Relaxed structures from a DFT study of P on S's site in free-standing monolayer MoS2 (2H) under 4% biaxial tension

They can include metastable forms and reference structures, such as a clean host or a free molecule. Learned potentials proposed many of the starting structures, and made any amorphous part.

A slab (Mo36PS71, charge +2, net moment 1 μB), relaxed in r2SCAN+rVV10:
108
Lattice="19.7951 0 0 -9.8976 17.1431 0 0 0 19" pbc="T T F"
S 0.001 1.905 8.011
S 3.317 1.891 7.989
S 6.606 1.901 7.982
S 9.898 1.904 7.98
S 13.191 1.901 7.98
S 16.48 1.891 7.987
S -1.645 4.784 7.986
S 1.647 4.783 7.988
S 4.947 4.759 7.983
S 8.248 4.761 7.98
S 11.548 4.761 7.979
S 14.849 4.761 7.982
S -3.299 7.627 7.98
S 0 7.627 7.985
S 3.3 7.626 7.98
S 6.599 7.618 7.98
S 9.898 7.619 7.979
S 13.198 7.619 7.979
S -4.948 10.477 7.98
S -1.649 10.479 7.98
S 1.65 10.479 7.979
S 4.949 10.476 7.979
S 8.249 10.477 7.979
S 11.548 10.477 7.98
S -6.591 13.329 7.983
S -3.297 13.332 7.982
S 0 13.334 7.98
S 3.297 13.332 7.979
S 6.593 13.329 7.98
S 9.899 13.337 7.983
S -8.227 16.183 7.989
S -4.941 16.186 7.988
S -1.647 16.189 7.982
S 1.647 16.189 7.98
S 4.942 16.186 7.985
S 8.228 16.183 7.988
Mo 9.898 -0.001 9.495
Mo 1.687 2.879 9.509
Mo 4.961 2.852 9.498
Mo 8.251 2.857 9.496
Mo 11.545 2.857 9.494
Mo 14.836 2.853 9.495
Mo 18.11 2.879 9.506
Mo -3.301 5.727 9.495
Mo 0 5.732 9.508
Mo 3.302 5.727 9.496
Mo 6.6 5.715 9.494
Mo 9.898 5.714 9.493
Mo 13.196 5.715 9.493
Mo -4.95 8.574 9.494
Mo -1.65 8.579 9.497
Mo 1.651 8.579 9.496
Mo 4.951 8.574 9.494
Mo 8.249 8.571 9.493
Mo 11.547 8.571 9.493
Mo -6.597 11.426 9.496
Mo -3.299 11.429 9.495
Mo 0.001 11.43 9.494
Mo 3.299 11.429 9.494
Mo 6.597 11.426 9.494
Mo 9.898 11.427 9.494
Mo -8.238 14.278 9.497
Mo -4.942 14.281 9.5
Mo -1.648 14.284 9.496
Mo 1.649 14.284 9.494
Mo 4.943 14.281 9.496
Mo 8.239 14.278 9.496
Mo -6.583 17.134 9.511
Mo -3.292 17.14 9.5
Mo 3.293 17.14 9.496
Mo 6.583 17.134 9.508
Mo 9.898 17.101 9.508
P 0 1.905 10.915
S 3.327 1.9 11.021
S 6.609 1.902 11.014
S 9.899 1.905 11.009
S 13.188 1.902 11.011
S 16.47 1.899 11.019
S -1.658 4.788 11.019
S 1.658 4.789 11.02
S 4.952 4.764 11.009
S 8.25 4.763 11.008
S 11.547 4.762 11.007
S 14.844 4.763 11.007
S -3.301 7.628 11.011
S 0.001 7.637 11.016
S 3.302 7.629 11.011
S 6.6 7.619 11.007
S 9.898 7.619 11.007
S 13.196 7.619 11.007
S -4.948 10.476 11.009
S -1.649 10.481 11.01
S 1.65 10.481 11.01
S 4.949 10.476 11.008
S 8.249 10.475 11.007
S 11.547 10.475 11.008
S -6.591 13.326 11.014
S -3.294 13.33 11.012
S 0.001 13.333 11.009
S 3.295 13.331 11.009
S 6.591 13.326 11.011
S 9.897 13.33 11.009
S -8.229 16.17 11.021
S -4.933 16.182 11.019
S -1.644 16.188 11.012
S 1.646 16.187 11.01
S 4.934 16.181 11.016
S 8.229 16.17 11.019

A slab (Mo36PS71, charge +1), relaxed in r2SCAN+rVV10:
108
Lattice="19.7951 0 0 -9.8976 17.1431 0 0 0 19" pbc="T T F"
S 0.001 1.905 7.981
S 3.31 1.888 7.99
S 6.606 1.899 7.985
S 9.899 1.902 7.982
S 13.191 1.899 7.986
S 16.487 1.888 7.991
S -1.639 4.779 7.991
S 1.641 4.779 7.991
S 4.948 4.761 7.983
S 8.249 4.761 7.981
S 11.548 4.761 7.981
S 14.85 4.761 7.984
S -3.296 7.628 7.985
S 0.001 7.633 7.989
S 3.299 7.628 7.985
S 6.599 7.62 7.981
S 9.899 7.619 7.98
S 13.199 7.62 7.981
S -4.945 10.478 7.982
S -1.647 10.482 7.983
S 1.649 10.483 7.983
S 4.947 10.478 7.982
S 8.248 10.477 7.981
S 11.549 10.477 7.981
S -6.589 13.331 7.985
S -3.292 13.332 7.983
S 0.001 13.334 7.983
S 3.294 13.332 7.984
S 6.591 13.331 7.985
S 9.898 13.336 7.984
S -8.228 16.19 7.99
S -4.936 16.184 7.988
S -1.644 16.186 7.983
S 1.646 16.186 7.983
S 4.938 16.184 7.989
S 8.229 16.191 7.991
Mo -1.65 2.858 9.498
Mo 1.653 2.858 9.498
Mo 4.956 2.851 9.495
Mo 8.253 2.856 9.497
Mo 11.545 2.856 9.498
Mo 14.842 2.851 9.496
Mo -3.296 5.723 9.496
Mo 0.001 5.736 9.509
Mo 3.298 5.723 9.495
Mo 6.598 5.714 9.495
Mo 9.899 5.714 9.496
Mo 13.199 5.714 9.496
Mo -4.948 8.576 9.498
Mo -1.649 8.582 9.501
Mo 1.651 8.582 9.501
Mo 4.95 8.576 9.497
Mo 8.249 8.572 9.496
Mo 11.549 8.572 9.496
Mo -6.594 11.427 9.497
Mo -3.295 11.43 9.5
Mo 0.001 11.433 9.501
Mo 3.297 11.43 9.5
Mo 6.596 11.427 9.498
Mo 9.899 11.431 9.496
Mo -8.239 14.284 9.495
Mo -4.938 14.28 9.5
Mo -1.645 14.284 9.501
Mo 1.647 14.284 9.501
Mo 4.941 14.28 9.501
Mo 8.241 14.284 9.496
Mo -9.896 17.141 9.498
Mo -6.579 17.132 9.508
Mo -3.289 17.138 9.5
Mo 0.001 17.14 9.5
Mo 3.291 17.138 9.502
Mo 6.581 17.133 9.509
P 0.001 1.905 11.01
S 3.31 1.9 11.011
S 6.606 1.902 11.012
S 9.899 1.904 11.015
S 13.191 1.903 11.013
S 16.487 1.9 11.012
S -1.649 4.773 11.012
S 1.652 4.773 11.012
S 4.949 4.761 11.008
S 8.249 4.762 11.011
S 11.548 4.763 11.012
S 14.849 4.761 11.009
S -3.299 7.626 11.013
S 0.001 7.639 11.019
S 3.302 7.626 11.013
S 6.6 7.619 11.011
S 9.899 7.619 11.011
S 13.197 7.619 11.012
S -4.947 10.477 11.015
S -1.649 10.483 11.018
S 1.651 10.483 11.018
S 4.949 10.477 11.015
S 8.25 10.476 11.012
S 11.548 10.476 11.012
S -6.592 13.329 11.012
S -3.292 13.33 11.018
S 0.001 13.334 11.018
S 3.294 13.33 11.018
S 6.594 13.329 11.013
S 9.899 13.335 11.008
S -8.237 16.185 11.012
S -4.93 16.181 11.018
S -1.643 16.187 11.018
S 1.645 16.187 11.018
S 4.932 16.181 11.02
S 8.24 16.185 11.012

A slab (Mo36PS71, charge +1), relaxed in r2SCAN+rVV10:
108
Lattice="19.7951 0 0 -9.8976 17.1431 0 0 0 19" pbc="T T F"
S 3.368 1.908 7.966
S 6.63 1.9 7.973
S 9.898 1.9 7.977
S 13.165 1.9 7.975
S 16.425 1.908 7.968
S -1.688 4.82 7.968
S 1.687 4.821 7.967
S 4.972 4.776 7.982
S 8.256 4.764 7.973
S 11.538 4.764 7.974
S 14.822 4.775 7.984
S -3.312 7.648 7.975
S -0.001 7.62 7.995
S 3.311 7.648 7.974
S 6.605 7.625 7.974
S 9.897 7.618 7.974
S 13.189 7.624 7.974
S -4.946 10.477 7.977
S -1.649 10.479 7.981
S 1.648 10.48 7.981
S 4.945 10.477 7.977
S 8.245 10.466 7.973
S 11.548 10.466 7.973
S -6.579 13.307 7.973
S -3.295 13.331 7.98
S 0 13.332 7.983
S 3.294 13.332 7.981
S 6.578 13.307 7.974
S 9.896 13.304 7.982
S -8.217 16.127 7.965
S 8.215 16.127 7.967
S -4.948 16.189 7.992
S -1.647 16.186 7.98
S 1.646 16.187 7.981
S 4.947 16.189 7.995
S -0.001 1.904 8.171
Mo 6.611 0.001 9.5
Mo 13.183 0.001 9.503
Mo 5.001 2.854 9.495
Mo 8.26 2.859 9.496
Mo 11.534 2.859 9.497
Mo 14.793 2.854 9.497
Mo 1.832 2.962 9.5
Mo 17.963 2.962 9.502
Mo 0 5.716 9.511
Mo 6.616 5.724 9.494
Mo 9.897 5.715 9.494
Mo 13.177 5.724 9.496
Mo -3.324 5.76 9.497
Mo 3.323 5.76 9.496
Mo -1.658 8.581 9.503
Mo 1.657 8.582 9.503
Mo 4.957 8.58 9.497
Mo 8.249 8.57 9.494
Mo 11.545 8.57 9.494
Mo 14.837 8.58 9.497
Mo -3.298 11.429 9.5
Mo -0.001 11.429 9.502
Mo 3.297 11.429 9.501
Mo 6.593 11.416 9.497
Mo 9.897 11.406 9.494
Mo 13.2 11.416 9.496
Mo -8.221 14.241 9.494
Mo 8.219 14.241 9.496
Mo -4.944 14.273 9.5
Mo -1.65 14.285 9.501
Mo 1.648 14.285 9.502
Mo 4.943 14.273 9.503
Mo 9.897 16.931 9.5
Mo -6.597 17.141 9.508
Mo -0.001 17.14 9.5
Mo 6.596 17.141 9.511
P 0 1.903 10.52
S 3.377 1.917 11.032
S 6.631 1.902 11.022
S 9.896 1.904 11.019
S 13.162 1.903 11.024
S 16.417 1.916 11.035
S -1.7 4.822 11.034
S 1.7 4.822 11.034
S 4.978 4.778 11.009
S 8.257 4.766 11.015
S 11.537 4.766 11.016
S 14.816 4.779 11.011
S -3.316 7.648 11.024
S 0 7.628 11.018
S 3.315 7.648 11.024
S 6.607 7.624 11.016
S 9.897 7.618 11.013
S 13.187 7.624 11.016
S -4.949 10.476 11.019
S -1.651 10.481 11.022
S 1.649 10.481 11.023
S 4.948 10.475 11.019
S 8.247 10.465 11.016
S 11.547 10.465 11.015
S -6.581 13.304 11.022
S -3.296 13.33 11.021
S -0.001 13.333 11.02
S 3.294 13.33 11.023
S 6.58 13.304 11.024
S 9.897 13.298 11.009
S -8.22 16.115 11.032
S 8.22 16.115 11.033
S -4.941 16.185 11.015
S -1.646 16.187 11.021
S 1.644 16.187 11.022
S 4.94 16.185 11.018

A slab (Mo36PS71, charge +1, net moment 2 μB), relaxed in r2SCAN+rVV10:
108
Lattice="19.7951 0 0 -9.8976 17.1431 0 0 0 19" pbc="T T F"
S 0.001 1.904 8.001
S 3.316 1.89 7.985
S 6.605 1.9 7.982
S 9.898 1.903 7.981
S 13.191 1.9 7.979
S 16.481 1.89 7.982
S -1.645 4.784 7.982
S 1.645 4.782 7.984
S 4.946 4.759 7.982
S 8.248 4.76 7.981
S 11.548 4.761 7.98
S 14.849 4.76 7.98
S -3.299 7.626 7.979
S 0 7.627 7.983
S 3.3 7.625 7.979
S 6.598 7.618 7.98
S 9.898 7.618 7.98
S 13.198 7.619 7.98
S -4.948 10.477 7.98
S -1.65 10.479 7.981
S 1.65 10.479 7.98
S 4.949 10.476 7.979
S 8.248 10.476 7.98
S 11.548 10.477 7.98
S -6.591 13.33 7.981
S -3.297 13.332 7.982
S 0 13.333 7.981
S 3.297 13.332 7.98
S 6.593 13.329 7.979
S 9.899 13.337 7.981
S -8.227 16.183 7.984
S -4.941 16.186 7.986
S -1.648 16.189 7.983
S 1.647 16.189 7.981
S 4.942 16.186 7.983
S 8.228 16.183 7.983
Mo 9.898 -0.001 9.498
Mo 1.682 2.875 9.504
Mo 4.959 2.852 9.497
Mo 8.251 2.856 9.498
Mo 11.546 2.856 9.496
Mo 14.837 2.853 9.494
Mo 18.114 2.876 9.501
Mo -3.3 5.725 9.494
Mo 0 5.73 9.506
Mo 3.301 5.724 9.496
Mo 6.6 5.714 9.496
Mo 9.898 5.714 9.495
Mo 13.196 5.714 9.494
Mo -4.949 8.573 9.496
Mo -1.65 8.578 9.498
Mo 1.651 8.578 9.497
Mo 4.95 8.573 9.496
Mo 8.248 8.571 9.494
Mo 11.547 8.571 9.494
Mo -6.596 11.427 9.497
Mo -3.299 11.428 9.497
Mo 0 11.43 9.496
Mo 3.299 11.428 9.496
Mo 6.597 11.427 9.495
Mo 9.898 11.427 9.495
Mo -8.238 14.279 9.496
Mo -4.943 14.282 9.501
Mo -1.648 14.284 9.498
Mo 1.649 14.284 9.496
Mo 4.944 14.281 9.497
Mo 8.24 14.279 9.495
Mo -6.584 17.135 9.509
Mo -3.293 17.14 9.501
Mo 3.294 17.139 9.497
Mo 6.585 17.135 9.506
Mo 9.898 17.105 9.503
P -0.001 1.904 10.926
S 3.323 1.899 11.021
S 6.606 1.902 11.016
S 9.899 1.904 11.013
S 13.191 1.902 11.013
S 16.474 1.899 11.018
S -1.656 4.785 11.019
S 1.656 4.785 11.02
S 4.95 4.763 11.011
S 8.249 4.762 11.011
S 11.548 4.762 11.01
S 14.846 4.762 11.009
S -3.3 7.626 11.013
S 0 7.634 11.018
S 3.301 7.626 11.014
S 6.599 7.619 11.01
S 9.898 7.619 11.01
S 13.196 7.619 11.009
S -4.948 10.475 11.012
S -1.649 10.479 11.013
S 1.65 10.48 11.013
S 4.949 10.476 11.011
S 8.248 10.475 11.01
S 11.547 10.475 11.01
S -6.592 13.328 11.016
S -3.295 13.331 11.015
S 0.001 13.332 11.013
S 3.296 13.331 11.013
S 6.593 13.328 11.013
S 9.897 13.331 11.01
S -8.231 16.173 11.021
S -4.936 16.183 11.021
S -1.645 16.188 11.015
S 1.647 16.187 11.013
S 4.936 16.182 11.018
S 8.231 16.172 11.019

A slab (Mo36PS71, net moment 1 μB), relaxed in r2SCAN+rVV10:
108
Lattice="19.7951 0 0 -9.8976 17.1431 0 0 0 19" pbc="T T F"
S 0 1.904 7.978
S 3.31 1.888 7.986
S 6.605 1.899 7.982
S 9.899 1.902 7.981
S 13.192 1.899 7.983
S 16.487 1.888 7.987
S -1.639 4.779 7.987
S 1.64 4.779 7.987
S 4.946 4.76 7.981
S 8.248 4.761 7.979
S 11.548 4.761 7.979
S 14.85 4.76 7.982
S -3.296 7.626 7.983
S 0.001 7.632 7.986
S 3.298 7.626 7.983
S 6.598 7.619 7.98
S 9.898 7.619 7.979
S 13.199 7.62 7.98
S -4.945 10.478 7.981
S -1.647 10.481 7.983
S 1.649 10.482 7.983
S 4.947 10.477 7.981
S 8.248 10.477 7.98
S 11.549 10.478 7.979
S -6.59 13.331 7.983
S -3.293 13.332 7.982
S 0.001 13.333 7.983
S 3.295 13.332 7.983
S 6.591 13.331 7.983
S 9.898 13.337 7.981
S -8.228 16.19 7.985
S -4.937 16.184 7.985
S -1.645 16.186 7.983
S 1.646 16.186 7.983
S 4.938 16.184 7.986
S 8.228 16.19 7.986
Mo -1.651 2.858 9.497
Mo 1.652 2.858 9.496
Mo 4.955 2.851 9.495
Mo 8.252 2.855 9.498
Mo 11.546 2.855 9.498
Mo 14.842 2.852 9.495
Mo -3.296 5.722 9.496
Mo 0.001 5.734 9.507
Mo 3.297 5.721 9.495
Mo 6.597 5.713 9.495
Mo 9.898 5.714 9.496
Mo 13.199 5.713 9.496
Mo -4.948 8.574 9.498
Mo -1.649 8.581 9.501
Mo 1.65 8.581 9.501
Mo 4.949 8.574 9.498
Mo 8.248 8.572 9.496
Mo 11.548 8.572 9.496
Mo -6.595 11.427 9.498
Mo -3.296 11.43 9.5
Mo 0.001 11.432 9.502
Mo 3.298 11.43 9.501
Mo 6.596 11.427 9.498
Mo 9.898 11.431 9.496
Mo -8.239 14.284 9.495
Mo -4.94 14.281 9.501
Mo -1.646 14.284 9.502
Mo 1.647 14.284 9.502
Mo 4.941 14.281 9.501
Mo 8.241 14.284 9.495
Mo -9.897 17.139 9.495
Mo -6.581 17.133 9.506
Mo -3.29 17.138 9.501
Mo 0.001 17.14 9.5
Mo 3.292 17.138 9.501
Mo 6.582 17.133 9.507
P -0.001 1.904 11.018
S 3.308 1.9 11.013
S 6.604 1.903 11.015
S 9.899 1.904 11.016
S 13.193 1.903 11.015
S 16.489 1.9 11.015
S -1.649 4.771 11.015
S 1.65 4.771 11.014
S 4.947 4.76 11.01
S 8.248 4.762 11.013
S 11.548 4.762 11.013
S 14.849 4.761 11.011
S -3.299 7.624 11.015
S 0.001 7.637 11.021
S 3.301 7.624 11.015
S 6.599 7.618 11.013
S 9.898 7.619 11.012
S 13.197 7.619 11.013
S -4.948 10.476 11.016
S -1.649 10.482 11.02
S 1.65 10.481 11.02
S 4.949 10.476 11.017
S 8.249 10.476 11.013
S 11.547 10.477 11.013
S -6.593 13.33 11.015
S -3.294 13.331 11.02
S 0.001 13.333 11.02
S 3.295 13.33 11.02
S 6.595 13.33 11.015
S 9.898 13.336 11.01
S -8.239 16.186 11.013
S -4.934 16.182 11.02
S -1.645 16.188 11.02
S 1.645 16.188 11.02
S 4.934 16.182 11.022
S 8.24 16.186 11.014

A slab (Mo36PS71, charge +1), relaxed in HSE06:
108
Lattice="19.6581 0 0 -9.829 17.0244 0 0 0 19" pbc="T T F"
S 0 1.891 7.995
S 3.29 1.874 8.003
S 6.562 1.886 7.993
S 9.829 1.889 7.989
S 13.096 1.886 7.993
S 16.368 1.874 8.002
S -1.63 4.75 8.002
S 1.63 4.75 8.003
S 4.914 4.728 7.994
S 8.192 4.729 7.988
S 11.466 4.729 7.988
S 14.745 4.728 7.993
S -3.276 7.577 7.993
S 0 7.582 7.997
S 3.276 7.577 7.993
S 6.553 7.567 7.988
S 9.829 7.566 7.988
S 13.105 7.567 7.988
S -4.912 10.405 7.989
S -1.637 10.411 7.989
S 1.637 10.411 7.989
S 4.912 10.405 7.988
S 8.191 10.403 7.988
S 11.468 10.403 7.988
S -6.543 13.236 7.993
S -3.269 13.238 7.989
S 0 13.241 7.989
S 3.27 13.238 7.989
S 6.543 13.236 7.993
S 9.829 13.242 7.993
S -8.168 16.075 8.003
S -4.901 16.07 7.997
S -1.632 16.074 7.989
S 1.633 16.074 7.989
S 4.901 16.07 7.997
S 8.169 16.075 8.002
Mo 1.648 2.843 9.504
Mo 4.925 2.83 9.497
Mo 8.196 2.836 9.497
Mo 11.462 2.836 9.497
Mo 14.734 2.83 9.497
Mo 18.011 2.843 9.504
Mo -3.275 5.687 9.497
Mo 0 5.701 9.511
Mo 3.275 5.687 9.497
Mo 6.552 5.674 9.497
Mo 9.829 5.675 9.496
Mo 13.106 5.674 9.497
Mo -4.916 8.517 9.498
Mo -1.639 8.525 9.501
Mo 1.639 8.526 9.501
Mo 4.916 8.517 9.497
Mo 8.191 8.512 9.496
Mo 11.467 8.512 9.496
Mo -6.549 11.345 9.497
Mo 6.549 11.345 9.497
Mo 9.829 11.35 9.497
Mo -3.273 11.351 9.499
Mo 0 11.354 9.5
Mo 3.274 11.351 9.499
Mo -8.18 14.182 9.497
Mo -4.903 14.179 9.501
Mo -1.634 14.184 9.5
Mo 1.634 14.184 9.499
Mo 4.904 14.179 9.501
Mo 8.18 14.182 9.497
Mo -6.53 17.011 9.511
Mo -3.264 17.018 9.501
Mo 0 17.021 9.499
Mo 3.264 17.018 9.501
Mo 6.53 17.011 9.511
Mo 9.829 17.013 9.504
P 0 1.891 10.971
S 3.297 1.884 11.006
S 6.565 1.888 11.006
S 9.829 1.891 11.008
S 13.094 1.888 11.005
S 16.361 1.884 11.005
S 4.916 4.73 11.002
S 8.192 4.73 11.005
S 11.466 4.73 11.005
S 14.743 4.73 11.002
S -1.642 4.75 11.005
S 1.642 4.75 11.006
S -3.279 7.578 11.005
S 0 7.594 11.012
S 3.28 7.578 11.006
S 6.554 7.567 11.005
S 9.829 7.566 11.005
S 13.104 7.567 11.005
S -4.914 10.404 11.008
S -1.638 10.413 11.01
S 1.638 10.413 11.01
S 4.914 10.404 11.008
S 8.191 10.402 11.005
S 11.467 10.402 11.005
S -6.544 13.232 11.005
S -3.268 13.236 11.01
S 0 13.241 11.01
S 3.269 13.236 11.01
S 6.544 13.232 11.005
S 9.829 13.24 11.002
S -8.174 16.064 11.005
S -4.891 16.065 11.012
S -1.63 16.074 11.01
S 1.63 16.074 11.01
S 4.891 16.065 11.012
S 8.174 16.064 11.005

A slab (Mo36PS71, net moment 1 μB), relaxed in HSE06:
108
Lattice="19.6581 0 0 -9.829 17.0244 0 0 0 19" pbc="T T F"
S 0 1.891 8.002
S 3.294 1.876 7.993
S 6.561 1.887 7.989
S 9.829 1.89 7.988
S 13.097 1.887 7.989
S 16.364 1.876 7.993
S 4.913 4.728 7.99
S 8.191 4.729 7.987
S 11.467 4.729 7.987
S 14.744 4.728 7.99
S -1.633 4.752 7.993
S 1.633 4.752 7.993
S -3.277 7.575 7.989
S 0 7.578 7.994
S 3.276 7.575 7.989
S 6.552 7.567 7.987
S 9.829 7.566 7.986
S 13.105 7.567 7.987
S -4.913 10.404 7.988
S -1.638 10.408 7.989
S 1.637 10.408 7.989
S 4.913 10.405 7.988
S 8.19 10.403 7.987
S 11.467 10.403 7.987
S -6.545 13.236 7.989
S -3.272 13.239 7.989
S 0 13.241 7.989
S 3.272 13.239 7.989
S 6.545 13.236 7.989
S 9.829 13.242 7.99
S -8.169 16.071 7.993
S -4.905 16.073 7.993
S -1.635 16.075 7.989
S 1.634 16.075 7.989
S 4.904 16.073 7.994
S 8.168 16.071 7.993
Mo 4.925 2.832 9.497
Mo 8.194 2.837 9.497
Mo 11.463 2.837 9.498
Mo 14.733 2.832 9.497
Mo 1.664 2.852 9.501
Mo 17.994 2.852 9.502
Mo -3.277 5.687 9.497
Mo 0 5.695 9.509
Mo 3.276 5.687 9.497
Mo 6.553 5.675 9.496
Mo 9.829 5.675 9.496
Mo 13.104 5.675 9.497
Mo -4.916 8.515 9.498
Mo -1.64 8.522 9.501
Mo 1.639 8.522 9.501
Mo 4.916 8.515 9.498
Mo 8.191 8.512 9.496
Mo 11.467 8.512 9.496
Mo -6.551 11.347 9.497
Mo 6.55 11.347 9.498
Mo 9.829 11.349 9.496
Mo -3.275 11.35 9.499
Mo 0 11.352 9.5
Mo 3.275 11.35 9.5
Mo -8.181 14.181 9.497
Mo -4.907 14.181 9.5
Mo -1.636 14.185 9.5
Mo 1.635 14.185 9.5
Mo 4.907 14.181 9.501
Mo 8.18 14.181 9.497
Mo -6.536 17.014 9.508
Mo -3.268 17.02 9.5
Mo 0 17.022 9.499
Mo 3.267 17.02 9.501
Mo 6.535 17.014 9.509
Mo 9.829 16.994 9.501
P 0 1.891 10.933
S 3.298 1.885 11.011
S 6.562 1.889 11.008
S 9.829 1.891 11.009
S 13.096 1.889 11.009
S 16.359 1.885 11.011
S 4.916 4.73 11.004
S 8.192 4.73 11.006
S 11.466 4.73 11.006
S 14.741 4.73 11.005
S -1.644 4.751 11.011
S 1.644 4.751 11.011
S -3.279 7.575 11.009
S 0 7.585 11.014
S 3.279 7.575 11.009
S 6.554 7.566 11.006
S 9.829 7.566 11.005
S 13.104 7.567 11.006
S -4.915 10.404 11.009
S -1.639 10.409 11.011
S 1.638 10.409 11.011
S 4.914 10.404 11.009
S 8.191 10.402 11.006
S 11.466 10.402 11.006
S -6.546 13.234 11.008
S -3.272 13.238 11.011
S 0 13.241 11.011
S 3.271 13.238 11.011
S 6.546 13.234 11.009
S 9.829 13.239 11.004
S -8.174 16.062 11.011
S -4.898 16.069 11.013
S -1.633 16.076 11.011
S 1.633 16.076 11.011
S 4.898 16.069 11.014
S 8.174 16.062 11.011

A slab (Mo36PS71, charge -1), relaxed in r2SCAN+rVV10:
108
Lattice="19.7951 0 0 -9.8976 17.1431 0 0 0 19" pbc="T T F"
S 0.002 1.904 7.952
S 3.307 1.89 7.962
S 6.601 1.9 7.966
S 9.897 1.902 7.964
S 13.195 1.9 7.96
S 16.491 1.89 7.956
S -1.639 4.775 7.957
S 1.641 4.773 7.96
S 4.945 4.758 7.963
S 8.247 4.759 7.965
S 11.548 4.76 7.963
S 14.85 4.76 7.959
S -3.296 7.623 7.962
S 0 7.626 7.963
S 3.297 7.621 7.963
S 6.597 7.618 7.964
S 9.898 7.619 7.964
S 13.199 7.62 7.964
S -4.947 10.478 7.965
S -1.649 10.479 7.963
S 1.649 10.478 7.962
S 4.947 10.476 7.963
S 8.248 10.478 7.964
S 11.549 10.479 7.965
S -6.593 13.334 7.966
S -3.297 13.333 7.966
S -0.001 13.333 7.963
S 3.297 13.332 7.961
S 6.595 13.333 7.961
S 9.899 13.339 7.962
S -8.231 16.193 7.962
S -4.942 16.187 7.968
S -1.649 16.188 7.966
S 1.647 16.188 7.962
S 4.944 16.186 7.961
S 8.234 16.193 7.958
Mo 0.001 0.007 9.468
Mo -1.644 2.855 9.464
Mo 1.645 2.854 9.469
Mo 4.95 2.853 9.479
Mo 8.249 2.853 9.483
Mo 11.548 2.853 9.48
Mo 14.847 2.853 9.473
Mo -3.296 5.717 9.474
Mo 0 5.725 9.483
Mo 3.296 5.716 9.477
Mo 6.596 5.712 9.481
Mo 9.898 5.713 9.481
Mo 13.2 5.712 9.478
Mo -4.946 8.573 9.481
Mo -1.648 8.576 9.481
Mo 1.648 8.576 9.481
Mo 4.947 8.572 9.481
Mo 8.247 8.572 9.481
Mo 11.548 8.572 9.481
Mo -6.595 11.43 9.483
Mo -3.297 11.429 9.482
Mo 0 11.43 9.481
Mo 3.298 11.429 9.48
Mo 6.596 11.43 9.48
Mo 9.898 11.432 9.48
Mo -8.244 14.288 9.479
Mo -4.943 14.285 9.485
Mo -1.647 14.284 9.483
Mo 1.648 14.284 9.48
Mo 4.944 14.284 9.479
Mo 8.245 14.288 9.475
Mo -6.588 17.138 9.488
Mo -3.295 17.139 9.485
Mo 0.001 17.14 9.482
Mo 3.296 17.138 9.479
Mo 6.59 17.138 9.48
P -0.001 1.905 11.048
S 3.29 1.905 10.999
S 6.597 1.903 11.001
S 9.9 1.902 10.999
S 13.201 1.901 10.995
S 16.506 1.904 10.992
S -1.645 4.754 10.994
S 1.643 4.754 10.996
S 4.942 4.758 10.995
S 8.247 4.76 10.998
S 11.55 4.759 10.996
S 14.854 4.757 10.991
S -3.296 7.617 10.997
S 0 7.625 11
S 3.296 7.618 10.997
S 6.596 7.618 10.997
S 9.898 7.619 10.998
S 13.2 7.617 10.997
S -4.946 10.476 11
S -1.648 10.478 11
S 1.65 10.478 10.998
S 4.947 10.477 10.998
S 8.248 10.479 10.997
S 11.547 10.479 10.998
S -6.598 13.336 11.001
S -3.295 13.332 11.002
S 0.002 13.332 10.999
S 3.298 13.332 10.997
S 6.597 13.337 10.996
S 9.897 13.342 10.994
S -8.253 16.2 10.997
S -4.943 16.188 11.005
S -1.646 16.188 11.002
S 1.649 16.187 10.998
S 4.944 16.187 10.998
S 8.251 16.2 10.994
